Task: estimate the HISS result for O-vacancy defect near the interface of an amorphous La₂O₃ film on amorphous HfO₂ (4.9 Å into the amorphous La2O3 from interface 1, at a site bonded to 4 La) (remark: one site in one model; not converged with the cell's size; the same calculation in HSE06 missed its lab check).
Answer: effective electron correlation energy, U_eff, of the defect in charge state 0 0.64 eV

Task: estimate the HISS result for a Ga dangling bond (backed by three N) with added F near the interface of SiO2 on GaN(1-100) (0.6 Å into the GaN from interface 1) (remark: one site in one model; the site was built around H, so may be tight; a lower structure may be missing; not checked against measurements).
Answer: binding energy with respect to atomic F (positive = exothermic binding), q = 0 → 0 5.24 eV, F binding energy E_b (free-atom reference, E_F at the GaN VBM, positive = bound) 1.96 eV, F removal energy referenced to the free atom at E_F = (E_c + E_v)/2 of GaN (positive if bound) 3.98 eV and F removal energy referenced to the free atom at E_F = E_v + E_g of GaN (positive if bound) 5.24 eV